Calculated properties

PET-OMAD-S (machine-learned potential) run on Ba-Pd-Cu-Ga compound BaPdCuGa (R3m), under biaxial strain of +1.5% in the (0001) plane (remark: without LO-TO splitting) finished: highest optical phonon frequency at Γ = 187 cm⁻¹
GGA-PBEsol run on silver titanium telluride (Ag4TiTe4) (I-42m), under biaxial strain of -1.5% in the (110) plane (remark: without LO-TO splitting) finished: highest optical phonon frequency at Γ = 254 cm⁻¹
PET-OMAD-S (machine-learned potential) run on Al4BNP4 (R3m) (remark: without LO-TO splitting) finished: highest optical phonon frequency at Γ = 702 cm⁻¹
GGA-PBEsol run on calcium vanadium oxide (CaVO2) (R-3m) (remark: not the ground state; without LO-TO splitting) finished: highest optical phonon frequency at Γ = 457 cm⁻¹
GGA-PBEsol run on IrRhPt10 (C2/m), +3% biaxial strain in the (001) plane (remark: without LO-TO splitting) finished: highest optical phonon frequency at Γ = 197 cm⁻¹
r²SCAN run on La-Pd-Ga compound LaPd2Ga (R-3m) (remark: without LO-TO splitting) finished: highest optical phonon frequency at Γ = 191 cm⁻¹
GGA-PBEsol run on Zr2V2CN3 (Pm) (remark: without LO-TO splitting) finished: highest optical phonon frequency at Γ = 700 cm⁻¹
SevenNet-l3i5 (machine-learned potential) run on MgCaZn3Se5 (Imm2) (remark: without LO-TO splitting) finished: highest optical phonon frequency at Γ = 295 cm⁻¹